Task: estimate the AM05 result for cubic KVCl6 (F-43m, #216).
Answer: volume 30.7 Å³ per atom

Q: What does MACE-MPA-0 (machine-learned potential) give for monoclinic ordered ZnSnAs1.5Sb0.5 (C2, #5)?
A: The volume is 27.6 Å³ per atom.

Task: estimate the MACE-MPA-0 (machine-learned potential) result for CoPtGeSi (Pmc21).
Answer: volume 14.2 Å³ per atom

Q: What does PBEsol give for Ca2PtAu5Al4 (Cmmm)?
A: The volume is 18.8 Å³ per atom.

Task: estimate the mBEEF result for trigonal Na3H2F (P-3m1, #164).
Answer: volume 13.2 Å³ per atom

Task: estimate the PET-OMAD-S+D3(BJ) (machine-learned potential) result for tetragonal Al3PSb2 (I-4m2, #119) ((110)-plane biaxial strain: -0.5%).
Answer: volume 25.0 Å³ per atom

Task: estimate the MACE-MPA-0 (machine-learned potential) result for trigonal HfTaSi2C4 (P3m1, #156).
Answer: volume 12.8 Å³ per atom

Q: What does HSE06 give for orthorhombic Mg3ScS4 (Cmmm, #65)?
A: The volume is 17.6 Å³ per atom.

Q: What does r²SCAN give for tetragonal ordered LiNaS0.5Te0.5 (P4mm, #99)?
A: The volume is 22.8 Å³ per atom.

Task: estimate the r²SCAN result for tetragonal AgIn3P2Se2 (P-4m2, #115).
Answer: volume 26.9 Å³ per atom

Q: What does WC give for Mg2YSi2 (P4/mmm) (+1.6% biaxial strain in the (001) plane)?
A: The volume is 20.3 Å³ per atom.

Q: What does r²SCAN+rVV10 give for trigonal ordered Hf0.2Zr0.8Se2 (P-3m1, #164) (+1% [11-20] uniaxial strain)?
A: The volume is 25.7 Å³ per atom.